First-principles data

Compound	Space group	Functional	HSE06 conduction-band complexity factor	HSE06 electron effective mass along the lightest direction [m₀]	HSE06 electron effective mass along the heaviest direction [m₀]	Minimum same-k energy spacing from the lowest conduction band to the next near the conduction band minimum in HSE06 [eV]	Assured Fermi surface complexity factor for electrons from HSE06	Assured conduction-band density of states effective mass at the HSE06 level [m₀]
rock-salt magnesium selenide	Fm-3m	HSE06	3.1	0.29	0.29	2.11	3.1	0.62
orthorhombic In5P3S3	Pmm2	HSE06	0.9	0.15	0.18	1.1	0.9	0.16
monoclinic Zn3Se2S	Cc	HSE06	1	0.16	0.16	1.14	1	0.16
cubic InAl3Sb4 (indium aluminum antimonide)	P-43m	HSE06	1.1	0.30	0.30	0.22	0.7	0.16